First-principles data

| Compound | Space group | Functional | Remark | Result |
|---|---|---|---|---|
| Mg2Rh3Sb | R-3m | DFT-PBEsol | - | volume 17.1 Å³ per atom |
| triclinic Al$_7$O$_{23}$P$_5$ | P1, #1 | DFT-r2SCAN | without LO-TO splitting | highest zone-center phonon frequency 1277 cm⁻¹ |